We ran LAK with a full core hole on r²SCAN geometries on an O atom (neighbours Ga at 1.85 Å (which has 4 O), Zn at 1.92 Å (4 O), In at 2.14 Å (5 O), Zn at 2.42 Å (3 O); 2.54 Å from the defect) at an O vacancy (charge 0; the missing O was bonded to 1 Ga and 2 Zn; nearest metals Zn at 1.7 Å, Ga at 1.9 Å, Zn at 2.5 Å, Zn at 3.3 Å and Ga at 3.8 Å) in amorphous InGaZnO4 of low density (5.53 g/cm³) (1 eV broadening, energy scale calibrated to ZnO's measured peak) (remark: such values missed their lab check; a learned potential made the glass; it may ionize in a larger cell) and found that its O K-edge absorption threshold (taken at a cross-section of 0.25 Mb) is 532.12 eV, its O K-edge XAS centroid (528–548 eV) is 538.39 eV, its oxygen K-edge absorption peak energy (1st of 3 peaks) is 535.2 eV, its position of the 2nd of 3 oxygen K-edge absorption peaks is 539.0 eV and its O K-edge XAS peak energy E_peak (3rd of 3) is 543.7 eV.